{"compound": "gas-phase dissociative electron attachment e⁻ + Mo(CO)(CNMe) → Mo(CO)⁻ + CNMe", "system": "CNMe: methyl isocyanide", "method": "PBE0-D3(BJ)//ωB97X-D3(BJ)", "remark": "not checked against measurements; a ground state's spin is unsure", "thermochemical reaction threshold ΔE(0 K) [eV]": 1.11}
{"compound": "gaseous RuI2(CO)2⁻", "system": "doublet, anion of: dicarbonyldiiodoruthenium", "method": "ωB97X-D3(BJ)", "zero-point vibrational energy [eV]": 0.495, "ω_min (harmonic) [cm-1]": 25, "largest harmonic wavenumber [cm-1]": 2111}
{"compound": "F_O in amorphous In-Zn oxide (In:Zn = 1:2)", "system": "at an O site originally bonded to Zn at 2.02 Å, In at 2.09 Å, In at 2.13 Å, Zn at 2.22 Å, Fermi level at the conduction band minimum, against ½F2 and ½O2", "method": "r2SCAN meta-GGA", "remark": "a learned potential made the glass; not checked against measurements; one site in one model; may include the glass's own relaxation", "defect formation energy E^f[X^q] for q = +1 [eV]": -0.92}
{"compound": "diamond cubic Si", "space_group": "Fd-3m", "system": "interstitial C next to interstitial H, charge 0, spin 1/2, about C1 symmetry, nucleus: Si with 4 Si at 2.36 to 2.43 Å, 5.69 Å from the atom with the most spin", "method": "DD-PBE0 on HSE06 geometries", "remark": "the isotropic part lacks core polarization", "²⁹Si isotropic hf coupling (Axx + Ayy + Azz)/3 [MHz]": -68.2, "b(²⁹Si) (A∥ = a + 2b) [MHz]": -4.56}
{"compound": "zinc at the coincidence-lattice interface of rhodium (111) with the titanium-terminated (111) face of TiN", "system": "one solute atom per 1.00 nm², matched at 16:13 surface cells, rotated by 13.9°, TiN strained by -0.4% and -0.4%", "method": "r2SCAN meta-GGA", "remark": "this method missed its lab check; an idealized interface, with no sites tried inside the TiN; the conductor would break within itself first", "solute-induced change in the work of separation per solute atom in the Rice-Wang model, solute on the TiN side after fracture (negative = embrittling) [eV]": 0.54, "ΔW_sep (solute on the TiN fracture surface) [J/m^2]": 0.09}
{"compound": "TaN", "space_group": "P-6m2", "system": "vacancy-assisted Ag migration, on Ta's site, paired with a vacancy of Ta", "method": "PBEsol on r2SCAN geometries", "remark": "not checked against measurements", "impurity–vacancy binding energy (positive if attractive) [eV]": 0.61}
{"compound": "Al at the (11-22)[1-100] symmetric tilt grain boundary in hcp Ru", "system": "one solute atom per 0.95 nm²", "method": "RPBE", "remark": "only its sign in r2SCAN was checked against measurements", "solute-induced change in the work of separation per solute atom in the Rice-Wang model, lowest-energy site on either fracture surface (negative = embrittling) [eV]": -0.74}
{"compound": "SiO2/Si(001) stack (structure 4)", "system": "Si atom (bonded to 4 O at 1.60 to 1.63 Å; 3.0 Å from the defect's centre; 5.7 Å into the amorphous SiO2 from the interface) at a Si dangling bond (backed by three O) (charge 0; spin moment 1 μB; 3.3 Å into the amorphous SiO2 from the interface) in a stack", "method": "PBEsol ΔSCF on HSE06 geometries", "remark": "atoms' shifts narrowly missed their lab check; one small model of the interface; the mean of any spin-split line; the frozen core made Si's shifts 12% too large in test molecules; includes this model's interface dipole", "ΔBE(Si 2p) vs. the interior mean of defect-free Si [eV]": 3.51}
{"compound": "reaction OH* → H* + O* on Ni/Si-terminated NiSi(010) (axes b < a < c)", "method": "harmonic transition-state theory on RPBE//rev-vdW-DF2", "decadic logarithm of the forward rate coefficient in s⁻¹ at 200 °C": 2.0, "decadic logarithm of the forward rate coefficient in s⁻¹ at 300 °C": 3.8, "decadic logarithm of the forward rate coefficient in s⁻¹ at 400 °C": 5.1, "common logarithm of the rate constant of the back reaction in s⁻¹ per site, at 300 °C and unit coverages": 0.5}
{"compound": "the gas-phase dissociative electron attachment e⁻ + Ru(allyl)I(CO) → RuI(CO) + allyl⁻", "method": "B2GP-PLYP-D3(BJ)//ωB97X-D3(BJ)", "remark": "not checked against measurements; a ground state's spin is unsure", "thermochemical reaction threshold ΔE(0 K) [eV]": 3.29}
{"compound": "OH-terminated amorphous HfO2 (6.7 OH nm⁻²)", "system": "reaction OH* + ethanedithiol → C2H5S2* + H2O (ethanedithiol = 1,2-ethanedithiol), 1.19 nm² cell, gas at 10 Pa", "method": "transition-state theory on r2SCAN+rVV10", "remark": "this method missed its lab check on sticking probabilities; a lower path may exist; one patch of a glass that a learned potential made; the product isn't quite the equation's", "log10(net TOF / s⁻¹) at 150 °C, without competing reactions": 4.0, "log10(net TOF / s⁻¹) at 250 °C, without competing reactions": 3.9, "log10(net TOF / s⁻¹) at 350 °C, without competing reactions": 3.6, "log10(net TOF / s⁻¹) at 450 °C, without competing reactions": 3.2}
{"compound": "OH-terminated amorphous SiO2 (4.1 OH nm⁻²)", "system": "reaction O-[C3H9Si]* + Ru(EtCp)2 → O-Ru(EtCp)* + [C3H9Si]EtCp (Ru(EtCp)2 = bis(ethylcyclopentadienyl)ruthenium) at a full inhibitor layer of (diethylamino)trimethylsilane (bound by SiMe3(NEt2) + H* → SiC3H9* + C4H11N; 2.8 per nm²), less one molecule per cell,, 1.45 nm² cell, gas at 10 Pa", "method": "transition-state theory on r2SCAN+rVV10", "remark": "not checked against measurements; a higher saddle may lie on the way; from a constrained structure, not a true saddle; one patch of a glass that a learned potential made; the slab has a lower form; with estimated vibrations", "log10(net TOF / s⁻¹) at 150 °C, without competing reactions": -41.2, "log10(net TOF / s⁻¹) at 250 °C, without competing reactions": -33.9, "log10(net TOF / s⁻¹) at 350 °C, without competing reactions": -29.0}